Simulation summary

crystal & symmetry & theory & magnetic moment per atom [Bohr magnetons per atom] \\
\hline
tetragonal W2FePt & P4/mmm & r²SCAN & 0.0 \\
Zr6MnAl2 & P-62m & r²SCAN & 0.0 \\